Crystal & System & Theory & Remark & E$_a$ (from the adsorbed state) [eV] & ΔE$_{TS}$ vs. isolated reactants [eV] & ΔE‡_rev [eV] \\
\hline
α-quartz SiO$_2$(10$\bar{1}$0) at 7.6 vicinal silanol groups/nm² & etch step (*O)2SiF2 + HF(g) → (*O)SiF3 + *OH (HF breaking the Si-O back bond, with a neighbouring group of the surface as the proton's relay; once the site has reacted with 1 HF), 1.31 nm² cell & HSE06-D3(BJ)//r2SCAN+rVV10 with a CCSD(T) cluster correction & r2SCAN+rVV10 missed its lab check on barriers & 1.46 & 0.77 & 1.14 \\